Crystal  Space group  System  Theory  Result  experiment
CsGa7  R-3m  -4.5% uniaxial strain along [1-100]  PBEsol  c-axis length 28.95 Å; calculated density 5.718 g cm⁻³; mean nearest-neighbour (NN) spacing 2.689 Å; maximum first-shell bond length around gallium 2.885 Å; mean transverse normal strain 1.355 %  unstrained CsGa7 (R-3m): a = 6.62, c = 29.045 Å
tetragonal Lu₂AsPO₈  I4̄m2, #119  biaxial ε∥ = +0.8%, (100) plane  PBEsol  c-axis length 6.102 Å; calculated density 6.761 g cm⁻³; mean nearest-neighbour (NN) spacing 1.729 Å; minimum first-shell distance around Lu 2.176 Å; maximum first-shell bond length around lutetium 2.397 Å; strain perpendicular to the (100) plane -0.420 %  -